Calculated properties

| Crystal | System | Theory | Remark | Result |
|---|---|---|---|---|
| nitrogen–sodium neutral-atom pair in isolation | lowest-energy state found, separate α and β spatial orbitals | scalar-relativistic Hartree-Fock | unlike r2SCAN's | twice the total spin projection (2S_z) at 0.7 Å 2 |
| germanium–krypton neutral-atom pair in isolation | lowest-energy state found, separate α and β spatial orbitals | scalar-relativistic r2SCAN | - | twice the total spin projection (2S_z) at 0.25 Å 2; twice the total spin projection (2S_z) at 0.3 Å 0.00; twice the total spin projection (2S_z) at 0.35 Å 0.00; twice the total spin projection (2S_z) at 0.4 Å 0.00; twice the total spin projection (2S_z) at 0.45 Å 0.00; twice the total spin projection (2S_z) at 0.5 Å 0.00 |
| titanium–xenon neutral-atom pair in isolation | lowest-energy state found, separate α and β spatial orbitals | scalar-relativistic r2SCAN | spin-contaminated, so the true ground state's may differ | twice the total spin projection (2S_z) at 0.3 Å 0.00; twice the total spin projection (2S_z) at 0.35 Å 0.00; twice the total spin projection (2S_z) at 1.6 Å 2 |
| an isolated pair of neutral B and Pb atoms | lowest electronic state found, spin-unrestricted | scalar-relativistic MP2 | unlike r2SCAN's | twice the total spin projection (2S_z) at 1.8 Å 1 |
| helium–lithium neutral-atom pair in isolation | lowest-energy state found, separate α and β spatial orbitals | scalar-relativistic r2SCAN | - | twice the total spin projection (2S_z) at 0.25 Å 1; twice the total spin projection (2S_z) at 0.3 Å 1; twice the total spin projection (2S_z) at 0.35 Å 1; twice the total spin projection (2S_z) at 0.4 Å 1; twice the total spin projection (2S_z) at 0.45 Å 1; twice the total spin projection (2S_z) at 0.5 Å 1 |
| an isolated pair of neutral Zn and Zr atoms | lowest electronic state found, spin-unrestricted | scalar-relativistic r2SCAN | - | twice the total spin projection (2S_z) at 2.2 Å 4; twice the total spin projection (2S_z) at 2.4 Å 4; twice the total spin projection (2S_z) at 2.6 Å 4 |
| beryllium–lutetium neutral-atom pair in isolation | lowest-energy state found, separate α and β spatial orbitals | scalar-relativistic MP2 | unlike r2SCAN's | twice the total spin projection (2S_z) at 0.3 Å 1; twice the total spin projection (2S_z) at 0.35 Å 1 |
| germanium–xenon neutral-atom pair in isolation | lowest-energy state found, separate α and β spatial orbitals | scalar-relativistic Hartree-Fock | unlike r2SCAN's | twice the total spin projection (2S_z) at 0.35 Å 2; twice the total spin projection (2S_z) at 0.4 Å 2 |
| cobalt–tin neutral-atom pair in isolation | lowest-energy state found, separate α and β spatial orbitals | scalar-relativistic PBE0 | unlike r2SCAN's | twice the total spin projection (2S_z) at 0.5 Å 1; twice the total spin projection (2S_z) at 1.2 Å 3; twice the total spin projection (2S_z) at 1.5 Å 3 |
| an isolated pair of neutral H and Ga atoms | lowest electronic state found, spin-unrestricted | scalar-relativistic ωB97M-V | unlike r2SCAN's | twice the total spin projection (2S_z) at 0.6 Å 0.00 |
| cobalt–platinum neutral-atom pair in isolation | lowest-energy state found, separate α and β spatial orbitals | scalar-relativistic PBE0 | unlike r2SCAN's | twice the total spin projection (2S_z) at 0.6 Å 3 |
| nickel–hafnium neutral-atom pair in isolation | lowest-energy state found, separate α and β spatial orbitals | scalar-relativistic CCSD(T) | unlike r2SCAN's | twice the total spin projection (2S_z) at 1.6 Å 0.00; twice the total spin projection (2S_z) at 1.8 Å 0.00 |
| sodium–calcium neutral-atom pair in isolation | lowest-energy state found, separate α and β spatial orbitals | scalar-relativistic r2SCAN | - | twice the total spin projection (2S_z) at 1.6 Å 1; twice the total spin projection (2S_z) at 1.8 Å 1; twice the total spin projection (2S_z) at 2 Å 1; twice the total spin projection (2S_z) at 2.2 Å 1; twice the total spin projection (2S_z) at 2.4 Å 1; twice the total spin projection (2S_z) at 2.6 Å 1 |
| chromium–hafnium neutral-atom pair in isolation | lowest-energy state found, separate α and β spatial orbitals | scalar-relativistic PBE0 | unlike r2SCAN's | twice the total spin projection (2S_z) at 0.35 Å 0.00; twice the total spin projection (2S_z) at 1.4 Å 2 |
| an isolated pair of neutral Li and Cr atoms | lowest electronic state found, spin-unrestricted | scalar-relativistic r2SCAN | - | twice the total spin projection (2S_z) at 0.3 Å 1; twice the total spin projection (2S_z) at 0.35 Å 1; twice the total spin projection (2S_z) at 0.4 Å 1; twice the total spin projection (2S_z) at 0.45 Å 1; twice the total spin projection (2S_z) at 0.5 Å 1; twice the total spin projection (2S_z) at 0.6 Å 1 |
| potassium–antimony neutral-atom pair in isolation | lowest-energy state found, separate α and β spatial orbitals | scalar-relativistic ωB97M-V | unlike r2SCAN's | twice the total spin projection (2S_z) at 0.25 Å 2 |
| calcium–scandium neutral-atom pair in isolation | lowest-energy state found, separate α and β spatial orbitals | scalar-relativistic r2SCAN | spin-contaminated, so the true ground state's may differ | twice the total spin projection (2S_z) at 2.6 Å 1; twice the total spin projection (2S_z) at 2.8 Å 1 |
| sodium–sulfur neutral-atom pair in isolation | lowest-energy state found, separate α and β spatial orbitals | scalar-relativistic CCSD(T) | unlike r2SCAN's | twice the total spin projection (2S_z) at 0.15 Å 1; twice the total spin projection (2S_z) at 0.25 Å 1 |
| neon–phosphorus neutral-atom pair in isolation | lowest-energy state found, separate α and β spatial orbitals | scalar-relativistic PBE0 | unlike r2SCAN's | twice the total spin projection (2S_z) at 1.8 Å 1 |
| yttrium–niobium neutral-atom pair in isolation | lowest-energy state found, separate α and β spatial orbitals | scalar-relativistic MP2 | unlike r2SCAN's | twice the total spin projection (2S_z) at 0.3 Å 2; twice the total spin projection (2S_z) at 1.3 Å 2; twice the total spin projection (2S_z) at 1.4 Å 2; twice the total spin projection (2S_z) at 1.5 Å 2; twice the total spin projection (2S_z) at 1.6 Å 2 |
| calcium–indium neutral-atom pair in isolation | lowest-energy state found, separate α and β spatial orbitals | scalar-relativistic Hartree-Fock | unlike r2SCAN's | twice the total spin projection (2S_z) at 0.45 Å 3; twice the total spin projection (2S_z) at 1.3 Å 3; twice the total spin projection (2S_z) at 1.4 Å 3 |
| an isolated pair of neutral Lu and Os atoms | lowest electronic state found, spin-unrestricted | scalar-relativistic r2SCAN | - | twice the total spin projection (2S_z) at 2 Å 1 |
| silver–mercury neutral-atom pair in isolation | lowest-energy state found, separate α and β spatial orbitals | scalar-relativistic r2SCAN | - | twice the total spin projection (2S_z) at 1.6 Å 1; twice the total spin projection (2S_z) at 1.8 Å 1; twice the total spin projection (2S_z) at 2 Å 1; twice the total spin projection (2S_z) at 2.2 Å 1; twice the total spin projection (2S_z) at 2.4 Å 1; twice the total spin projection (2S_z) at 2.6 Å 1 |
| arsenic–rhenium neutral-atom pair in isolation | lowest-energy state found, separate α and β spatial orbitals | scalar-relativistic PBE0 | unlike r2SCAN's | twice the total spin projection (2S_z) at 1.4 Å 2; twice the total spin projection (2S_z) at 1.5 Å 2; twice the total spin projection (2S_z) at 1.6 Å 2; twice the total spin projection (2S_z) at 1.8 Å 2 |